According to DFT (PBEsol), a (001) thin film of MoNiB2 (thickness ≈ 13 Å, indices referred to the ordered cell, Ir substituted for the outermost Ni) has a near-Fermi-level density of states (DOS, window half-width ≈ 0.2 eV) of 0.383 states/eV per atom.
At the r2SCAN meta-GGA level, the (1 0 0) PuMn2Si2 surface (space group No. 139) (film 3.8 angstroms in thickness) (remark: doubtful) shows a near-Fermi-level density of states (DOS, window half-width ≈ 0.2 eV) of 0.789 states/eV per atom, a spin polarization near the Fermi level of 63.81 % and a largest local magnetic moment (spin contribution) of 3.694 μB.
According to r2SCAN meta-GGA, the (110) surface of Rh4NiIn5 (space group P4/mmm) (4.4 Å film) has a near-Fermi-level density of states (DOS, window half-width ≈ 0.2 eV) of 0.584 states/eV per atom.
At the vdW-DF2 level, the (1 1 0) Ni4Zn surface (space group No. 87) (film 7.8 angstroms in thickness) shows a near-Fermi-level density of states (DOS, window half-width ≈ 0.2 eV) of 1.449 states/eV per atom, a spin polarization near the Fermi level of -66.55 % and a largest local magnetic moment (spin contribution) of 0.461 μB.
At the HSEsol level, the (100) surface of CrPd4Au4 (space group I4/mmm) (8.4 Å film) (remark: not the ground state) shows a near-Fermi-level density of states (DOS, window half-width ≈ 0.2 eV) of 0.310 states/eV per atom, a spin polarization near the Fermi level of 1.53 % and a largest local magnetic moment (spin contribution) of 3.639 μB.
At the vdW-DF-cx level, the (0 0 1) YGeBi surface (space group No. 63) (film 12.4 angstroms in thickness) shows a near-Fermi-level density of states (DOS, window half-width ≈ 0.2 eV) of 0.503 states/eV per atom.
According to r2SCAN meta-GGA, the (1 0 0) BaGa3Al surface (space group No. 107) (film 13.6 angstroms in thickness) (remark: doubtful) has a near-Fermi-level density of states (DOS, window half-width ≈ 0.2 eV) of 0.428 states/eV per atom.
According to r2SCAN+rVV10, a (0001) thin film of Ag3Sn (around 7 Å in thickness) (remark: doubtful) has a near-Fermi-level density of states (DOS, window half-width ≈ 0.2 eV) of 0.329 states/eV per atom.
At the PBEsol+SOC level, USbSe (space group No. 129) shows a near-Fermi-level density of states (DOS, window half-width ≈ 0.2 eV) of 1.491 states/eV per atom, a largest local magnetic moment (spin contribution) of 1.950 μB and a maximum absolute local orbital moment of 2.590 μB. Measurements on it find an ordered moment of 1.5 μB (ZrSiS type, for U).
At the r2SCAN+rVV10 level, the (1 0 0) SrAgVTe3 surface (space group No. 11) (film 7.6 angstroms in thickness) shows a near-Fermi-level density of states (DOS, window half-width ≈ 0.2 eV) of 0.335 states/eV per atom, a spin polarization near the Fermi level of 93.28 % and a largest local magnetic moment (spin contribution) of 2.225 μB.
At the DFT (PBEsol) level, the (100) surface of PdAuAg (space group C2) (9.2 Å film) (remark: doubtful) shows a near-Fermi-level density of states (DOS, window half-width ≈ 0.2 eV) of 0.369 states/eV per atom.
According to DFT (PBEsol), the (1 1 0) Mg3ZnIn2 surface (space group No. 123) (film 8.9 angstroms in thickness) has a near-Fermi-level density of states (DOS, window half-width ≈ 0.2 eV) of 0.435 states/eV per atom.